## bare (110) face of tungsten, tetrakis(dimethylamido)zirconium adsorbed on a full inhibitor layer of butanethiol (bound by BuSH → C4H9S* + ½ H2; 6.1 per nm²), less one molecule per cell,, A = 1.48 nm², P = 10 Pa
transition-state theory on r2SCAN+rVV10 results
remark: not checked against measurements; the reference layer relaxed to a lower form; with estimated vibrations
base-10 logarithm of the equilibrium fractional coverage of the intact adsorbate at 250 °C, without reactions: -9.2

## Ru(0001), with a quarter layer of O in hcp hollows (2×2), MoO2Cl2 adsorbed on a full inhibitor layer of aniline (bound by aniline → C6H6N* + ½ H2; 4.0 per nm²), 1.76 nm² cell
r2SCAN+rVV10 results
minimum interatomic distance between Mo of the adsorbed molecule and H of the inhibitor layer: 2.99 Å
z(Mo, precursor) − z(top heavy atom, undisturbed layer): 0.6 Å
net Bader charge on the adsorbed molecule: -0.35 e

## amorphous HfO2 surface bearing 6.7 OH groups per nm², reaction O-H* + HfCl4 → O-HfCl3* + HCl at a full inhibitor layer of butyltrihydroxysilane (bound by Si(nBu)(OH)3 + OH* → SiC4H11O3* + H2O; 4.2 per nm²), supercell area of 1.19 nm²
r2SCAN+rVV10 results
remark: not checked against measurements; one patch of a glass that a learned potential made; other bonds change too; the reference layer relaxed to a lower form
overall energy change of reaction from isolated reactants to isolated products: 0.17 eV

## a-Si3N4 with 4.3 NH2/nm² and 4.3 NH/nm², reaction N-H* + Hf(NMe2)4 → N-Hf(NMe2)3* + HNMe2 (Hf(NMe2)4 = tetrakis(dimethylamido)hafnium) at a full inhibitor layer of pinacolborane (bound by HBpin + H* → BC6H12O2* + H2; 1.7 per nm²), less one molecule per cell,, supercell area of 1.16 nm²
HSE06-D3(BJ)//r2SCAN+rVV10 results
remark: not checked against measurements; crowded by its periodic images; its edge-sharing tetrahedra may be unusually reactive; one patch of a glass that a learned potential made; the slab has a lower form
E_a from the adsorbed state: 0.24 eV